| Compound | System | Functional | Remark | Core-level Cu 2p3/2 binding energy (from the Fermi level, calibrated to one measured line) [eV] | Core-level Cu 2p3/2 binding-energy shift (relative to the substrate's own line) [eV] |
|---|---|---|---|---|---|
| pristine Cu(100) | surface Cu atom (bonded to 8 Cu, and to C of the adsorbate; 0.1 Å above the adsorbate-free surface's top heavy atom) beside intact adsorbed acetylacetone (enol), surface coverage 0.99 nm⁻² | RPBE ΔSCF on r²SCAN+rVV10 geometries | its lab check passed, but had no case like this | 932.81 | 0.00 |